First-principles data

compound, case, functional, remark, result
wurtzite ZnO with Mn on 16.7% of the cation sites, "stress-free, one quasi-random Zn40Mn8O48 cell, uniform polarization reversal through the layered hexagonal structure", DFT (r2SCAN), "not checked against measurements; a structure has almost no gap, so the k-mesh may be too coarse; an electronic state is unsure; sensitive to the k-mesh or electronic state", "polarisation switching barrier 100.5 meV per formula unit; reaction energy of polarization switching, E_final − E_initial, without dopant rearrangement 0.0 meV per formula unit"
wurtzite AlN co-doped with Ca (8.33% of cation sites) and Hf (8.33% of cation sites), "(0001) film biaxially strained by -1%, one Al₄₀Ca₄Hf₄N₄₈ SQS, P reversal in 48 f.u., lowest path found, path unconstrained", r²SCAN+rVV10, not checked against measurements, polarisation switching barrier 75.6 meV per formula unit
"Sc/P co-substituted Pca2₁ Hf₀.₅Zr₀.₅O₂ (Sc on 9.38% of cation sites, P on 9.38% of cation sites)", "fully relaxed, one Hf₁₃Zr₁₃Sc₃P₃O₆₄ SQS, uniform shift-across (SA) switching path through Pbcm, O passing through the cation planes", DFT (LDA), not checked against measurements, "polarisation switching barrier 150.9 meV per formula unit; reaction energy of polarization switching, E_final − E_initial, without dopant rearrangement -0.8 meV per formula unit; ferroelectric polarization P_s along c, half of the total reversal 2P_s 84.6 μC/cm²"
"wurtzite AlN with Y on 25% of the cation sites, with the dopants confined to every second basal plane", "stress-free, Al36Y12N48 cell, lowest unconstrained path found for polarization reversal in 48 formula units", DFT-PBEsol, not checked against measurements, polarisation switching barrier 60.6 meV per formula unit
wurtzite Al₀.₇₅Sc₀.₂₅N co-doped with Zn (4.17% of cation sites) and Zr (4.17% of cation sites), "no applied stress, one quasirandom Al₃₂Sc₁₂Zr₂Zn₂N₄₈ supercell, lowest-energy route found for polarity inversion of 48 f.u., path unconstrained", r²SCAN+rVV10, not checked against measurements, polarisation switching barrier 68.6 meV per formula unit
Ga-substituted polar orthorhombic Hf₀.₅Zr₀.₅O₂ with Ga on 12.5% of cation sites and 3.12% of the O sites vacant to compensate it, "(001)-oriented film at -2% epitaxial strain, biaxial, one Hf₁₄Zr₁₄Ga₄O₆₂ special quasirandom structure, uniform switching through the Pbcm phase, oxygen ions passing through the cation planes", DFT (LDA), not checked against measurements; includes an atom's hop to another site, "polarisation switching barrier 110.6 meV per formula unit; reaction energy of polarization switching, E_final − E_initial, without dopant rearrangement 18.9 meV per formula unit; ferroelectric polarization P_s along c, half of the total reversal 2P_s 75.8 μC/cm²"
polar orthorhombic (Pca21) ZrO₂ with Ce on 12.5% of the cation sites, "(001)-oriented film at -2% epitaxial strain, biaxial, one Zr₂₈Ce₄O₆₄ special quasirandom structure, uniform switching through the Pbcm phase, oxygen ions passing through the cation planes", HSE06 on r²SCAN+rVV10 geometries, not checked against measurements, polarisation switching barrier 147.2 meV per formula unit
"wurtzite AlN doped with Zr (6.25% of cation sites), charge-compensated by cation vacancies (2.08% of cation sites)", "(0001) layer under equibiaxial strain of +3%, one Al₄₄Zr₃N₄₈ special quasi-random cell, domain-wall-free polarity inversion through the h-BN-like layered structure", DFT-PBEsol, not checked against measurements, "polarisation switching barrier 112.6 meV per formula unit; reaction energy of polarization switching, E_final − E_initial, without dopant rearrangement 0.1 meV per formula unit; ferroelectric polarization P_s along c, half of the total reversal 2P_s 107.3 μC/cm²"
Hf₀.₅Zr₀.₅O₂ in the polar orthorhombic Pca2_1 phase, "film orientation (011), biaxial strain -3%, one Hf₁₆Zr₁₆O₆₄ SQS, switching path: uniform, via tetragonal", r²SCAN+rVV10, not checked against measurements, "polarisation switching barrier 52.7 meV per formula unit; ferroelectric polarization P_s along c, half of the total reversal 2P_s 59.6 μC/cm²; out-of-plane spontaneous polarization 43.4 μC/cm²"
Lu-substituted polar orthorhombic Hf₀.₅Zr₀.₅O₂ with Lu on 6.25% of cation sites and 1.56% of the O sites vacant to compensate it, "(001) film biaxially strained by -2%, one Hf₁₅Zr₁₅Lu₂O₆₃ SQS, P reversal in 32 f.u., lowest path found, path unconstrained", HSE06 on r²SCAN+rVV10 geometries, not checked against measurements; the path passes a structure below both polar states, polarisation switching barrier 30.9 meV per formula unit
O-deficient orthorhombic Pca2_1 ZrO₂ with uncompensated vacancies on 1.56% of the O sites, "(001)-oriented film under -2% in-plane biaxial strain, Zr₃₂O₆₃ cell, homogeneous switching through the tetragonal structure", DFT-PBEsol, not checked against measurements, "polarisation switching barrier 41.2 meV per formula unit; reaction energy of polarization switching, E_final − E_initial, without dopant rearrangement 0.1 meV per formula unit; ferroelectric polarization P_s along c, half of the total reversal 2P_s 61.6 μC/cm²"
polar orthorhombic (Pca21) Hf0.5Zr0.5O2 with Y on 9.38% of the cation sites and V on 9.38% of the cation sites, "stress-free, one quasi-random Hf13Zr13Y3V3O64 cell, uniform polarization reversal with the polar and spacer layers swapping roles", r²SCAN+rVV10, not checked against measurements; the polar phase is strongly distorted, "polarisation switching barrier 29.4 meV per formula unit; reaction energy of polarization switching, E_final − E_initial, without dopant rearrangement 11.9 meV per formula unit; ferroelectric polarization P_s along c, half of the total reversal 2P_s 38.5 μC/cm²"